Simulation summary

Au3Ag2In(100) slab (space group Pmmn), slab thickness = 9.6 Å by PBEsol => specific surface energy 0.9 J/m^2
FeCo2Pt(100) slab (space group I-4m2), slab thickness = 3.6 Å by HISS (remark: doubtful: it includes the strain energy of another functional's geometry) => specific surface energy 1.6 J/m^2
LaNiBi(110) slab (space group F-43m), slab thickness = 11.7 Å by r2SCAN => specific surface energy 1.0 J/m^2
Hf5TiN5(100) slab (space group C2/m), slab thickness = 9.4 Å by r²SCAN+SOC (remark: doubtful: it includes the strain energy of another functional's geometry) => specific surface energy 3.0 J/m^2
CoPt3 (space group Pm-3m), (111) surface, 11.1 Å film by r2SCAN (remark: doubtful) => specific surface energy 1.7 J/m^2
CuFe2S3 (space group Pnma), (010) surface, 14.4 Å film by PBEsol (remark: doubtful: this method may have relaxed the cell to another structure than the given one) => specific surface energy 0.9 J/m^2
MnFe4PtNi2 (space group Cm), (010) surface, 6.8 Å film by LDA (remark: doubtful: it includes the strain energy of another functional's geometry) => specific surface energy 3.0 J/m^2
MgAgCl3 (space group P21/m), (110) surface, 13.1 Å film by BEEF-vdW (remark: doubtful: it includes the strain energy of another functional's geometry) => specific surface energy 0.2 J/m^2